Computed values

HSE gives orthorhombic Ti4CdAg in Pmmn a computed band gap of 0.0 eV.
HSE gives a neutral C vacancy (VC) (site 1 of 5) in rhombohedral Hf2Zr2MoC5 in R3m (30-atom simulation cell) a density of states within about 0.4 eV of the Fermi level of 0.213 states/eV per atom.
LC-ωPBE gives an Au-for-Pb substitution (AuPb) in orthorhombic PbZrO3 in Imma (1 out of 8) a computed gap between filled and empty levels of 4.744 eV, a net spin moment of the cell of 1 μB and a largest spin moment on one atom of 0.493 μB.
HSE gives the (1 1 0) surface plane of orthorhombic SrCaMgAsSb in Cmc2_1 (film 8.7 angstroms in thickness) an ionization energy of 3.4 eV.
vdW-DF-cx gives tetragonal Au4Cu in I4/m (remark: doubtful: it includes the strain energy of another functional's geometry) an energy of formation of 0.0 eV/atom.
GGA-PBEsol predicts that tetragonal Mn2Pd12BiSb in I4/mmm has a density of states within about 0.4 eV of the Fermi level of 0.668 states/eV per atom, a spin polarisation near the Fermi level of 11.14 %, a largest spin moment on one atom of 3.884 μB and an energy of mixing from MnPd6Bi and MnPd6Sb in the P4/mmm structure of 2.190 meV/atom.
HSE predicts that monoclinic Ca3Ir2Si4 in C2/m has a density of states within about 0.4 eV of the Fermi level of 0.331 states/eV per atom.
TASK predicts that the (100) surface of SrSeO4 in Cmcm (11.2 Å film) has an ionization energy of 7.8 eV.
r2SCAN+rVV10 predicts that a neutral Co vacancy (VCo) (site 5 of 6) in monoclinic Co3Cu2 in Cm (30-atom host supercell, Cu-rich regime) (remark: doubtful: it includes the strain energy of another functional's geometry) has a defect formation energy of 1.6 eV.
MACE-MPA-0 (machine-learned potential) predicts that an In-for-Al substitution (InAl) in tetragonal Pt3Al in P4/mbm (1 out of 8) has a substitution energy of 1.7 eV.
HISS gives monoclinic HfZr5P2As2 in Cm a volume of 20 Å³/atom.
r2SCAN+SOC gives the (1 1 0) surface plane of tetragonal Gd2AgZn in P4/mmm (film 5.1 angstroms in thickness) a density of states within about 0.2 eV of the Fermi level of 0.966 states/eV per atom, a largest spin moment on one atom of 7.070 μB and a largest orbital moment on one atom, in size of 0.028 μB.
r²SCAN predicts that triclinic Sr3CaAl4O10 in P1 has a volume of 12 Å³/atom.
HSEsol gives neutral B at an interstitial site (B_i) in hexagonal VS in P-6m2 (36-atom simulation cell) a density of states within about 0.4 eV of the Fermi level of 0.496 states/eV per atom.
GGA-PBEsol predicts that Al substituting for Si in Ti2Mn2Ir2GaSi in P-4m2 (1 in 4) has a lattice constant a of 4.185 Å, a lattice constant c of 5.928 Å, a mean distance from the doped site to its 8 nearest neighbours of 2.573 Å and a change in volume per atom of 0.688 %.
r²SCAN gives a neutral Al vacancy (Vac_Al) in D03-type V3Al (32-atom simulation cell) a mean outward shift of the defect site's first shell of neighbours of -0.253 Å and a largest shift of a host atom of 0.253 Å.
HSE predicts that a (001)-cut slab of MgPd2As (film thickness ~8 Å, plane indexed on the ordered lattice, Zn replacing the outermost Mg atoms) has a density of states within about 0.2 eV of the Fermi level of 0.360 states/eV per atom.
HISS predicts that the (11-20) surface plane of hexagonal HCoOCl in P6_3mc (film 4.9 angstroms in thickness) has a net moment of 0.8 μB/atom.
HISS predicts that a (110)-cut slab of TiTa2Ru4Al (around 9 angstroms thick, outermost aluminum swapped out for silver) has a density of states within about 0.2 eV of the Fermi level of 0.464 states/eV per atom.
WC gives the (0 0 1) surface plane of anticotunnite Li2O (film 8.7 angstroms in thickness) (remark: doubtful: it includes the strain energy of another functional's geometry) a surface energy of 0.7 J/m2.
HSE gives the (0 1 0) surface plane of monoclinic InAuNiSn in C2/m (film 8.3 angstroms in thickness) a work function of 4.3 eV.
HSE gives the (101) surface of NbRu3Ge2 in P4/mmm (11.4 Å film) (remark: doubtful: it includes the strain energy of another functional's geometry) a surface energy of 2.0 J/m2.
HSE predicts that the (100) surface of SnSe3 in P21/m (5.6 Å film) has an electron affinity of 4.2 eV.
r²SCAN gives the (100) surface of FeB in Cmcm (5.7 Å film) (remark: doubtful: it includes the strain energy of another functional's geometry) a surface energy of 3.1 J/m2.